Simulation summary

ωB97M-V//ωB97X-D3(BJ) gives the gas-phase dissociative ionization e⁻ + RuCpMe(CO) → RuCp(CO) + CH3⁺ + 2 e⁻ (remark: not checked against measurements) a thermodynamic threshold (T = 0 K) of 12.23 eV.

PBEsol + Boltzmann transport gives clean, atomically flat CsCl-type OsAl(110) surface (lateral cell area of 102 Å²) (remark: the same calculation in r2SCAN missed its lab check on pure metals; the bare face reconstructs in this cell) a 1 - p (0 for a specular surface) of 0.578, a direction-averaged (ρ − ρ_bulk)·d per surface of a thick film of 6.27 μΩ cm nm, a one surface's contribution to (ρ − ρ0)d in a thick film with current along [001] of 1.57 μΩ cm nm, a one surface's contribution to (ρ − ρ0)d in a thick film with current along [1-10] of 11.02 μΩ cm nm, a diffuse scattering fraction 1 - p before relaxation (0 for specular scattering) of 0.496 and an excess resistivity × film thickness per surface, thick-film limit, assuming completely diffuse surface scattering of 10.85 μΩ cm nm.

ωB97M(2)//PBE0-D3(BJ) predicts that the gas-phase reaction Zr(OMe)4 + H2O → Zr(OH)(OMe)3 + MeOH (remark: not checked against measurements; the saddle lies below the separated products; the reactants first form a complex; the barrier from the reactants' complex may be much higher) has a one-step barrier height in enthalpy at 298 K with respect to the free reactants of -5.1 kJ/mol.

r²SCAN+rVV10 gives a surface O atom (bonded to Ga, Zn and In, and to Zn of the adsorbate; 2.1 Å below the adsorbate-free surface's top heavy atom) beside the adsorbed product of the step O-ZnEt* + H2O → O-Zn(OH)* + C2H6 (earlier: ZnEt2 binds at O-H and loses Et as C2H6) on a-InGaZnO4 with OH coverage of 6.9 nm⁻² (0.86 nm⁻² coverage) (remark: one small patch, and a learned potential made the glass; the surface is metastable, as it has a lower form; the product may have lower forms) a length of the O–Ga bond of 1.91 Å, a length of the O–Zn bond of 1.98 Å, a length of the O–In bond of 2.24 Å and a surface–adsorbate O–Zn bond length of 2.13 Å.